Computed values

| Compound | Case | Functional | Remark | Result |
|---|---|---|---|---|
| Li/Ta co-substituted wurtzite GaN with cation-site fractions of 8.33% Li and 8.33% Ta | stress-free, Ga₄₀Li₄Ta₄N₄₈ SQS supercell, one configuration | r2SCAN+rVV10 | - | V/N_cation 23.16 Å3; lattice parameter ratio c/a 1.606; mean u parameter 0.3846 |
| clean TiN(100) | MoCl5 adsorbed on a full inhibitor layer of trimethoxy(phenyl)silane (bound by SiPh(OMe)3 → SiC8H11O2* + CH3O*; 1.1 per nm²), supercell area of 1.78 nm² | transition-state theory on r2SCAN+rVV10 | not checked against measurements; its electronic state is in doubt; with estimated vibrations | Arrhenius activation energy E_a,des for desorption of the intact molecule, T = 400 °C 7.02 eV; log10(A_des / s⁻¹) for molecular desorption at 400 °C 19.3; common logarithm of k_des in s⁻¹ for the molecularly adsorbed species leaving intact at 250 °C -48.3; common logarithm of k_des in s⁻¹ for the molecularly adsorbed species leaving intact at 400 °C -33.3; common logarithm of k_des in s⁻¹ for the molecularly adsorbed species leaving intact at 550 °C -23.7 |
| the reaction SiH3Br* → SiH3* + Br* on Si-terminated TaSi2(10-12) | - | harmonic transition-state theory on r2SCAN+rVV10//rev-vdW-DF2 | the same calculation in rev-vdW-DF2 missed its lab check on barriers; it probably has a faster way to split | log10 of the forward rate constant in s⁻¹ at 200 °C 8.7; log10 of the forward rate constant in s⁻¹ at 300 °C 9.2; log10 of the forward rate constant in s⁻¹ at 400 °C 9.6; common logarithm of the rate constant of the back reaction in s⁻¹ per site, at 300 °C and unit coverages -2.0; log10 of the reactive uptake coefficient per gas-surface collision at T = 300 °C -3.3 |
| Hf(MeCp)2Me(OMe) adsorbed on bare β-Mo2N(001) | molecular adsorption, coverage 0.69 nm⁻² | rev-vdW-DF2 | the same calculation in r2SCAN+rVV10 missed its lab check; partly dissociated, with a bond stretched by over 18%; the surface is metastable, as it has a lower form; at best metastable, as a reacted form is lower in r2SCAN+rVV10 | adsorption energy (negative if bound) -2.14 eV |